Relaxed structures from a DFT study of C on P's site at the P core of the 30° Shockley partial in InP (F-43m)

They can include metastable forms and reference structures, such as a clean host or a free molecule. Learned potentials proposed many of the starting structures, and made any amorphous part.

The defect in the dipole's cell (CIn288P287, charge +1), relaxed in r2SCAN:
576
Lattice="22.3452 -20.4671 0.9988 21.172 20.4671 -0.9253 0 0 16.707" pbc="T T T"
P 13.009 9.778 -0.402
P 27.523 9.788 -0.254
In 15.435 10.619 -0.279
In 29.918 10.669 -0.34
P 15.468 13.189 -0.26
P 17.881 6.352 -0.225
P 25.143 6.375 -0.189
In 20.294 7.206 -0.188
In 27.541 7.236 -0.246
P 20.28 9.767 -0.207
In 22.692 10.62 -0.201
P 22.701 13.178 -0.166
In 17.894 14.034 -0.18
In 25.109 14.034 -0.199
P 22.805 2.963 -0.1
In 25.202 3.822 -0.123
P 17.966 16.598 -0.093
P 25.139 16.588 -0.118
In 20.396 17.466 -0.066
In 15.541 0.315 0.045
In 22.925 0.41 0.037
In 20.685 -2.986 0.175
C 13.498 -0.461 0.15
In 27.991 -2.998 0.252
In 13.539 -2.677 0.269
P 30.528 -7.246 0.4
P 32.971 -3.76 0.388
In 11.2 -6.498 0.482
In 32.946 -6.354 0.493
P 11.302 -3.988 0.495
P 8.762 -7.259 0.619
In 6.362 -3.008 0.737
In 35.415 -2.973 0.83
P 6.418 -0.447 0.871
In 4.085 0.462 0.99
P 42.946 -0.44 1.084
In 40.555 0.429 1.14
P 35.647 -0.418 1.234
P 4.419 2.998 1.241
In 6.879 3.817 1.301
P 6.929 6.377 1.423
In 35.961 3.925 1.501
P 35.977 6.461 1.549
P 10.023 -0.634 1.645
In 9.374 7.176 1.618
P 11.91 2.854 1.701
P 33.548 3.153 1.718
In 31.141 7.302 1.706
P 31.136 9.841 1.73
In 11.797 10.648 1.668
In 14.291 3.81 1.828
P 14.244 6.372 1.765
P 28.761 6.396 1.835
In 16.665 7.214 1.849
P 16.654 9.778 1.82
In 26.31 10.63 1.841
In 12.413 0.296 1.92
In 28.8 3.845 1.902
P 21.52 6.369 1.907
In 23.927 7.22 1.899
P 23.904 9.776 1.884
In 19.073 10.624 1.877
P 19.094 13.186 1.911
P 26.311 13.182 1.874
In 21.511 14.04 1.93
P 19.171 2.967 1.956
P 26.419 2.966 1.969
In 21.578 3.812 1.975
P 21.571 16.6 2.019
In 23.987 17.466 1.994
P 31.31 -0.456 2.078
P 16.888 -0.43 2.145
P 24.171 -0.447 2.123
In 19.288 0.415 2.12
In 26.561 0.414 2.096
In 33.545 0.675 2.141
In 21.949 -16.618 2.239
P 19.532 -17.481 2.281
P 22.009 -14.061 2.329
In 24.43 -13.214 2.339
In 21.992 -6.391 2.342
P 14.667 -3.786 2.339
P 21.925 -3.837 2.266
In 17.072 -2.971 2.305
In 24.334 -2.999 2.279
In 17.214 -13.169 2.389
P 24.447 -10.654 2.372
P 17.203 -10.622 2.419
In 19.614 -9.782 2.372
In 26.87 -9.817 2.42
P 26.858 -7.254 2.391
P 19.581 -7.231 2.355
In 14.737 -6.337 2.421
P 29.237 -3.846 2.371
In 31.659 -2.994 2.427
In 29.28 -6.414 2.469
In 9.98 -3.095 2.462
P 31.731 -10.707 2.566
In 12.377 -9.792 2.56
P 12.358 -7.25 2.604
P 34.165 -7.235 2.607
In 7.54 -6.431 2.714
In 36.6 -6.422 2.82
P 7.573 -3.886 2.775
In 7.87 0.414 2.799
P 36.661 -3.852 2.902
In 39.112 -3.019 3.002
P 2.975 -0.441 3.092
In 0.588 0.434 3.145
P 39.363 -0.463 3.218
In 37.002 0.417 3.295
P 8.147 2.918 3.377
P 37.116 2.981 3.552
In 10.623 3.67 3.725
P 10.594 6.27 3.725
In 34.779 7.293 3.655
In 32.341 4.008 3.812
P 32.35 6.524 3.797
In 13.002 7.192 3.835
P 13.007 9.772 3.776
In 29.927 10.664 3.833
In 27.547 7.243 3.927
P 27.526 9.794 3.921
In 15.432 10.62 3.899
P 15.458 13.191 3.92
P 15.521 2.958 3.964
P 30.017 2.984 3.983
In 17.939 3.807 4.028
P 17.886 6.368 3.952
P 25.149 6.376 3.986
In 20.301 7.216 3.989
P 20.287 9.776 3.968
In 22.7 10.631 3.974
P 22.718 13.191 4.008
In 17.886 14.031 4.002
In 25.129 14.052 3.975
P 22.809 2.965 4.071
In 25.204 3.822 4.051
P 17.948 16.594 4.097
P 25.197 16.612 4.056
In 20.374 17.459 4.115
P 27.732 -0.462 4.22
P 20.561 -0.436 4.197
In 15.655 0.403 4.228
In 22.957 0.413 4.199
In 30.092 0.422 4.161
P 23.135 -17.477 4.326
In 25.563 -16.619 4.335
In 20.708 -2.986 4.347
P 13.219 -0.437 4.307
In 18.346 -16.608 4.381
P 25.632 -14.061 4.432
In 20.809 -13.2 4.424
P 23.208 -7.244 4.438
In 18.372 -6.386 4.446
P 25.563 -3.852 4.387
P 18.312 -3.838 4.376
In 27.979 -3.011 4.434
P 18.394 -14.052 4.464
In 28.062 -13.224 4.501
P 28.092 -10.659 4.521
P 20.814 -10.644 4.459
In 15.999 -9.766 4.513
In 23.231 -9.801 4.457
P 15.961 -7.218 4.494
In 25.626 -6.41 4.468
In 13.495 -2.974 4.454
P 13.602 -10.64 4.614
In 30.522 -9.824 4.634
P 30.53 -7.243 4.576
P 32.984 -3.762 4.565
In 32.95 -6.357 4.67
In 11.118 -6.34 4.668
P 11.069 -3.759 4.684
P 8.739 -7.256 4.795
In 6.446 -3 4.901
In 35.443 -3.008 4.992
P 6.745 -0.441 4.99
In 4.303 0.422 5.128
P 42.881 -0.446 5.278
In 40.502 0.435 5.348
In 33.546 0.668 5.325
P 35.785 -0.466 5.386
P 4.453 2.977 5.407
In 6.899 3.802 5.46
P 6.939 6.367 5.585
In 35.974 3.923 5.654
P 35.979 6.46 5.73
In 9.378 7.174 5.782
In 11.798 10.649 5.845
P 11.849 2.875 5.929
P 33.569 3.131 5.857
P 14.233 6.349 5.947
In 31.136 7.304 5.907
P 31.132 9.84 5.914
In 14.281 3.78 6.029
P 28.756 6.397 6.012
In 16.656 7.206 6.027
P 16.651 9.772 5.995
In 26.308 10.624 6.017
P 19.187 2.972 6.13
P 26.414 2.965 6.147
In 28.793 3.847 6.056
P 21.525 6.373 6.082
In 23.931 7.221 6.072
P 23.903 9.775 6.06
In 19.072 10.619 6.053
P 19.097 13.181 6.084
P 26.302 13.175 6.057
In 21.514 14.04 6.102
P 31.434 -0.411 6.228
In 21.592 3.818 6.151
P 21.578 16.6 6.184
In 23.992 17.475 6.152
P 16.968 -0.438 6.285
P 24.153 -0.448 6.314
In 19.357 0.42 6.272
In 26.541 0.414 6.3
In 21.938 -16.612 6.42
P 21.922 -3.838 6.45
P 19.52 -17.476 6.462
P 22.004 -14.056 6.507
In 24.423 -13.203 6.518
P 24.447 -10.645 6.549
P 19.579 -7.233 6.539
In 21.99 -6.392 6.521
P 14.709 -3.853 6.526
P 29.253 -3.833 6.546
In 17.1 -2.987 6.454
In 24.332 -2.999 6.46
In 12.125 0.383 6.526
In 17.215 -13.167 6.563
P 17.2 -10.618 6.599
In 19.614 -9.784 6.553
In 26.871 -9.81 6.601
P 26.864 -7.246 6.568
In 14.76 -6.4 6.598
In 29.288 -6.405 6.646
In 31.674 -2.958 6.592
P 31.734 -10.709 6.739
In 12.376 -9.81 6.697
P 12.361 -7.269 6.694
P 34.163 -7.235 6.786
In 7.532 -6.449 6.903
In 9.938 -3.101 6.91
In 36.597 -6.416 7.005
P 7.535 -3.905 6.995
P 36.648 -3.844 7.101
In 39.094 -3.003 7.188
P 3.006 -0.43 7.183
In 7.693 0.434 7.228
In 0.614 0.434 7.267
P 39.284 -0.441 7.424
In 36.908 0.478 7.531
P 8.099 2.954 7.581
P 9.947 -0.631 7.739
P 37.1 3.02 7.739
In 34.766 7.302 7.833
P 10.581 6.304 7.911
In 10.575 3.72 7.952
In 32.349 3.913 7.969
P 32.361 6.457 7.968
In 13.001 7.197 8.015
P 13.009 9.776 7.952
In 29.908 10.648 8.013
P 15.557 2.969 8.147
P 17.895 6.383 8.129
In 27.539 7.229 8.107
P 20.285 9.779 8.146
P 27.514 9.779 8.1
In 15.435 10.62 8.075
P 15.467 13.189 8.094
P 29.997 3.002 8.154
In 17.966 3.828 8.203
In 25.203 3.82 8.231
P 25.141 6.373 8.165
In 20.31 7.222 8.166
In 22.698 10.626 8.152
P 22.702 13.182 8.187
In 17.894 14.034 8.174
In 25.109 14.035 8.154
P 25.135 16.589 8.235
In 30.176 0.465 8.287
P 22.807 2.964 8.253
P 17.966 16.598 8.261
In 20.395 17.467 8.287
P 20.538 -0.434 8.4
P 27.798 -0.445 8.383
In 15.858 0.434 8.393
In 22.936 0.41 8.389
P 23.145 -17.477 8.493
In 25.575 -16.621 8.495
In 20.7 -2.985 8.528
P 13.518 -0.48 8.494
In 18.344 -16.601 8.565
P 25.637 -14.063 8.598
P 18.392 -14.045 8.644
In 20.808 -13.198 8.604
P 20.817 -10.643 8.637
In 23.233 -9.798 8.636
P 23.212 -7.24 8.615
In 18.363 -6.384 8.627
In 25.63 -6.403 8.644
P 18.296 -3.832 8.559
P 25.574 -3.843 8.563
In 13.554 -3.032 8.641
In 27.989 -2.998 8.605
In 28.07 -13.236 8.67
P 28.094 -10.668 8.695
In 15.989 -9.78 8.699
P 15.955 -7.231 8.696
P 32.97 -3.76 8.742
P 13.576 -10.618 8.795
In 30.523 -9.832 8.811
P 30.529 -7.249 8.753
In 11.182 -6.561 8.836
In 32.946 -6.355 8.847
P 11.23 -4.05 8.847
P 8.741 -7.282 8.973
In 6.356 -3.01 9.09
In 35.415 -2.974 9.184
P 6.4 -0.448 9.226
In 4.069 0.463 9.343
P 42.946 -0.439 9.438
In 40.555 0.43 9.493
P 35.647 -0.418 9.587
P 4.416 2.997 9.597
In 6.877 3.818 9.664
P 6.928 6.377 9.778
In 35.961 3.925 9.856
P 35.976 6.462 9.904
P 9.986 -0.641 9.984
In 9.372 7.173 9.983
In 11.797 10.647 10.023
P 11.9 2.906 10.085
P 33.547 3.153 10.073
P 14.246 6.371 10.122
In 31.14 7.297 10.06
P 31.134 9.835 10.085
In 14.309 3.809 10.21
P 28.76 6.393 10.19
In 16.667 7.219 10.207
P 16.654 9.782 10.175
P 23.905 9.777 10.238
In 19.074 10.626 10.233
In 26.311 10.63 10.197
P 26.309 13.182 10.228
P 19.183 2.972 10.315
P 26.418 2.965 10.324
In 21.589 3.818 10.332
In 28.8 3.843 10.257
P 21.524 6.373 10.262
In 23.931 7.222 10.254
P 19.094 13.188 10.265
In 21.511 14.041 10.285
In 23.986 17.466 10.35
P 31.308 -0.456 10.431
P 21.57 16.6 10.372
P 16.952 -0.428 10.542
P 24.167 -0.445 10.484
In 12.259 0.395 10.528
In 19.347 0.422 10.498
In 26.559 0.414 10.453
In 33.545 0.674 10.494
P 19.531 -17.48 10.633
In 21.948 -16.617 10.592
P 21.926 -3.836 10.624
In 24.335 -2.998 10.635
P 22.008 -14.06 10.683
In 17.213 -13.167 10.746
In 24.429 -13.214 10.692
P 24.446 -10.654 10.725
In 19.613 -9.783 10.728
P 26.857 -7.253 10.744
P 19.58 -7.232 10.714
In 21.992 -6.39 10.697
P 29.236 -3.846 10.724
In 17.102 -2.979 10.654
P 17.199 -10.618 10.782
In 26.869 -9.816 10.773
In 14.755 -6.394 10.801
In 29.279 -6.414 10.821
P 14.71 -3.844 10.757
In 9.975 -3.102 10.837
In 31.658 -2.994 10.78
P 31.731 -10.71 10.923
In 12.376 -9.804 10.918
P 12.358 -7.261 10.962
P 34.165 -7.236 10.96
In 7.538 -6.435 11.071
P 7.566 -3.887 11.129
In 36.6 -6.422 11.174
In 7.836 0.421 11.159
P 36.661 -3.852 11.255
In 39.112 -3.019 11.356
P 2.973 -0.441 11.45
In 0.586 0.433 11.501
P 39.364 -0.463 11.572
In 37.002 0.417 11.649
P 8.153 2.919 11.735
P 37.116 2.981 11.905
In 34.779 7.293 12.012
In 10.63 3.672 12.147
P 10.593 6.272 12.094
P 13.007 9.772 12.13
In 32.341 4.009 12.167
P 32.35 6.525 12.153
In 13.002 7.191 12.195
In 29.927 10.664 12.187
P 15.525 2.958 12.335
P 30.017 2.984 12.338
P 17.887 6.369 12.307
P 25.15 6.377 12.341
In 20.302 7.216 12.344
In 27.547 7.244 12.282
P 20.287 9.777 12.322
P 27.527 9.795 12.276
In 15.431 10.62 12.256
In 22.7 10.631 12.329
P 15.458 13.191 12.275
In 25.13 14.052 12.331
P 22.81 2.966 12.43
In 17.941 3.808 12.387
In 25.205 3.822 12.407
P 22.718 13.191 12.363
In 17.886 14.031 12.357
P 25.198 16.612 12.41
In 30.092 0.423 12.515
P 17.948 16.594 12.451
In 20.374 17.458 12.47
P 27.732 -0.462 12.575
P 20.563 -0.434 12.591
In 15.665 0.404 12.603
In 22.958 0.414 12.568
P 23.133 -17.477 12.679
In 18.346 -16.608 12.735
In 25.561 -16.619 12.69
P 25.563 -3.851 12.742
P 18.315 -3.834 12.739
In 20.712 -2.985 12.708
P 18.394 -14.052 12.819
P 25.631 -14.061 12.785
In 20.809 -13.2 12.778
P 20.814 -10.644 12.814
In 23.231 -9.801 12.811
P 23.208 -7.243 12.792
In 18.372 -6.383 12.806
In 25.626 -6.41 12.822
In 13.496 -2.972 12.833
In 27.979 -3.011 12.788
P 13.233 -0.43 12.769
In 28.061 -13.223 12.857
P 28.091 -10.658 12.873
In 16 -9.765 12.883
P 15.963 -7.216 12.89
P 30.53 -7.241 12.929
P 32.983 -3.761 12.917
P 13.603 -10.639 12.974
In 30.521 -9.822 12.988
In 32.95 -6.356 13.023
In 11.118 -6.337 13.024
P 11.068 -3.755 13.047
P 8.739 -7.255 13.15
In 6.447 -3 13.261
In 35.443 -3.008 13.346
P 6.746 -0.442 13.354
In 4.304 0.422 13.487
P 42.882 -0.447 13.634
P 35.786 -0.466 13.739
In 40.502 0.434 13.702
In 33.547 0.668 13.679
P 4.452 2.977 13.76
In 6.899 3.801 13.819
P 6.938 6.368 13.939
In 35.975 3.923 14.008
P 35.98 6.46 14.086
In 9.375 7.182 14.144
P 33.57 3.131 14.211
In 11.797 10.651 14.198
P 11.871 2.779 14.309
P 14.23 6.343 14.301
In 31.137 7.31 14.262
P 16.65 9.766 14.35
P 31.135 9.847 14.269
In 14.257 3.771 14.403
In 28.795 3.849 14.411
P 21.522 6.369 14.437
P 28.758 6.4 14.366
In 16.652 7.199 14.385
In 23.928 7.219 14.428
P 23.903 9.774 14.414
In 19.07 10.616 14.409
In 26.309 10.625 14.373
P 19.097 13.179 14.439
P 26.304 13.175 14.411
P 19.179 2.968 14.488
P 26.415 2.966 14.502
In 21.584 3.813 14.508
In 21.513 14.038 14.456
P 21.579 16.599 14.538
In 23.994 17.474 14.507
P 31.435 -0.411 14.581
P 16.909 -0.425 14.693
P 24.158 -0.448 14.676
In 19.305 0.417 14.652
In 26.544 0.415 14.657
P 19.52 -17.477 14.815
In 21.938 -16.613 14.774
P 21.923 -3.838 14.81
In 17.08 -2.97 14.804
In 24.332 -3 14.817
P 22.004 -14.057 14.861
In 17.217 -13.168 14.92
In 24.423 -13.203 14.871
P 24.447 -10.645 14.902
In 19.615 -9.782 14.909
P 19.58 -7.23 14.897
P 26.864 -7.245 14.921
In 21.991 -6.392 14.877
P 14.681 -3.792 14.933
P 29.254 -3.832 14.899
In 31.675 -2.958 14.946
P 17.203 -10.621 14.961
In 26.872 -9.809 14.954
In 29.288 -6.403 14.999
In 14.743 -6.342 14.978
P 31.732 -10.703 15.093
In 12.377 -9.796 15.054
P 12.361 -7.255 15.052
P 34.163 -7.233 15.139
In 12.311 0.295 15.143
In 7.534 -6.446 15.26
P 7.539 -3.905 15.349
In 9.941 -3.09 15.291
In 36.596 -6.416 15.359
P 36.648 -3.844 15.454
In 39.094 -3.003 15.542
P 3.01 -0.431 15.542
In 0.618 0.434 15.623
In 7.724 0.438 15.584
P 39.284 -0.442 15.778
In 36.908 0.477 15.884
P 8.112 2.961 15.931
P 9.969 -0.624 16.114
P 37.101 3.019 16.092
In 34.767 7.307 16.186
In 10.605 3.709 16.292
In 32.35 3.916 16.323
P 10.584 6.299 16.259
P 32.363 6.46 16.321
In 12.999 7.198 16.365
P 15.52 2.907 16.496
P 29.999 3.003 16.508
In 30.18 0.466 16.641
In 17.919 3.785 16.556
P 27.803 -0.445 16.737
P 23.145 -17.478 16.846
In 25.574 -16.621 16.849
P 20.526 -0.435 16.755
In 18.345 -16.604 16.919
P 18.281 -3.821 16.914
P 25.576 -3.844 16.917
P 25.637 -14.063 16.951
P 18.395 -14.049 16.997
In 20.81 -13.199 16.957
In 28.07 -13.236 17.023
P 28.093 -10.667 17.048
P 20.82 -10.644 16.991
In 23.236 -9.798 16.99
P 15.951 -7.217 17.05
P 23.215 -7.241 16.969
In 18.359 -6.37 16.98
In 25.632 -6.404 16.998
P 13.576 -10.613 17.148
In 15.986 -9.767 17.052
In 30.522 -9.827 17.164
